DFT results

compound  space group  case  theory  remark  result
monoclinic HfO2  P21/c  interstitial Cu, charge +2, spin 1/2, about Ci symmetry  DD-PBE0 on HSE06 geometries  -  total net spin on copper atoms 0.62 electrons; total net spin on hafnium atoms -0.01 electrons; total net spin on oxygen atoms 0.39 electrons
rutile titanium dioxide  P42/mnm, tetragonal  Cu replacing Ti, q = -2, S = 1/2, ~C_2h  HSE06 hybrid DFT  -  total net spin on copper atoms 0.78 electrons; total net spin on oxygen atoms 0.22 electrons; total net spin on titanium atoms 0.00 electrons
wurtzite zinc oxide  P63mc, hexagonal  Zn monovacancy paired with Cu replacing Zn, spin-2 center in the +1 charge state, symmetry close to C1  r²SCAN on HSE06 geometries  the ground state is unsure; sensitive to the k-mesh  total net spin on copper atoms 0.91 electrons; total net spin on oxygen atoms 2.86 electrons; total net spin on zinc atoms 0.23 electrons
α-quartz silica  P3221, trigonal  Cu interstitial, charge state +2, total spin 1/2, approximate point group C1  PBEsol on HSE06 geometries  -  total net spin on copper atoms 0.60 electrons; total net spin on oxygen atoms 0.40 electrons; total net spin on silicon atoms 0.00 electrons
Si2N2O  Cmc21  Cu on Si's site, charge -2, spin 1/2, about C1 symmetry  HSE06 hybrid DFT  -  total net spin on copper atoms 0.76 electrons; total net spin on nitrogen atoms 0.17 electrons; total net spin on oxygen atoms 0.05 electrons; total net spin on silicon atoms 0.02 electrons
monoclinic HZO  Pc, monoclinic  Cu replacing Hf, spin-1/2 center of approximate C1 symmetry in the -2 charge state, polar o-phase, Hf and Zr ordered on alternate (001) planes  DD-PBE0 on HSE06 geometries  -  total net spin on copper atoms 0.75 electrons; total net spin on hafnium atoms 0.01 electrons; total net spin on oxygen atoms 0.24 electrons; total net spin on zirconium atoms 0.00 electrons
β-gallium(III) oxide  -  Cu replacing Ga, charge 0, spin 1, on the Ga site with 6 O at a mean 2.00 Å, about Cs symmetry  PBEsol on HSE06 geometries  -  total net spin on copper atoms 0.94 electrons; total net spin on gallium atoms 0.03 electrons; total net spin on oxygen atoms 1.03 electrons
alpha-gallium nitride  -  Cu replacing Ga, +1 charge state, S = 3/2, near-C3v symmetry  DD-PBE0 on HSE06 geometries  -  total net spin on copper atoms 0.84 electrons; total net spin on gallium atoms 0.01 electrons; total net spin on nitrogen atoms 2.15 electrons
monoclinic ZrO2  P21/c  Cu on Zr's site, charge +2, spin 3/2, about C1 symmetry  DD-PBE0 on HSE06 geometries  a lower, rearranged state exists; the ground state is unsure  total net spin on copper atoms 0.01 electrons; total net spin on oxygen atoms 3.09 electrons; total net spin on zirconium atoms -0.10 electrons
c-indium(III) oxide  -  Cu replacing In, charge state +1, total spin 3/2, In site with CN = 6 (avg. In–O 2.18 Å), point group ≈ C1  r²SCAN on HSE06 geometries  the ground state is unsure  total net spin on copper atoms 0.97 electrons; total net spin on indium atoms -0.03 electrons; total net spin on oxygen atoms 2.06 electrons
diamond cubic Si  Fd-3m  Cu on Si's site, charge -2, spin 1/2, about Cs symmetry  PBEsol on HSE06 geometries  -  total net spin on copper atoms 0.18 electrons; total net spin on silicon atoms 0.82 electrons
tetragonal STO  -  Cu replacing Ti, charge state -2, total spin 1/2, approximate point group C1  r²SCAN on HSE06 geometries  some of the distortion may be the host's own  total net spin on copper atoms 0.71 electrons; total net spin on oxygen atoms 0.26 electrons; total net spin on strontium atoms -0.01 electrons; total net spin on titanium atoms 0.04 electrons